| crystal | space group | case | functional | CBM depth below vacuum [eV] |
|---|---|---|---|---|
| Cs2Rb2HgBi2 | R-3m | (11-20) surface, 15.9 Å film | HSE06 | 2.26 |
| KAuO2(100) surface | Cmcm | slab thickness = 6.5 Å | PBEsol | 3.14 |